Computed values

Within hybrid DFT (HSE06), CaGe2O5 [P-1] is found to have a calculated Eg of 4.63 eV.